DFT results

We ran r2SCAN on GaZn2 (I4/mmm) and found that its σ_abs/V for a small spherical nanoparticle in water at λ = 400–700 nm is 5.4 μm²/μm³ and its σ_abs/V for a small spherical nanoparticle in water at λ = 700–1350 nm is 2.6 μm²/μm³.
We ran r²SCAN+U on szomolnokite (FeSO4·H2O) (C2/c) and found that its EFG V_zz (S) is -1.78 ×10²¹ V/m², its S quadrupolar asymmetry parameter η_Q is 0.89, its magnitude of e²qQ/h at the S site is 2.99 MHz and its highest S NQR frequency is 1.68 MHz.